Simulation summary

When Er3Cu4Ge4 (space group Immm, no. 71) is calculated with r2SCAN, for the best-conducting or the mean polarisation (remark: above a zero of ε1 at 1.09 eV that is too damped to count), the first plasmon energy Ep (best-conducting or mean polarisation) is 16.08 eV. When Ta3W2 (space group I4/mmm) is calculated with r2SCAN+rVV10, for the best-conducting or the mean polarisation (remark: above a zero of ε1 at 1.68 eV that is too damped to count), the first plasmon energy Ep (best-conducting or mean polarisation) is 23.79 eV.